Calculated properties

Compound; Space group; Method; Remark; ΔE_mix vs. R-3 MgTiO3 and R-3 GeTiO3 [meV atom⁻¹]
rhombohedral MgGeTi2O6; R3; PBEsol; doubtful: the cell and its end members may not have kept one structure; 68.31